B4 V3 (Immm) / DFT (r2SCAN) / bulk modulus: 293 GPa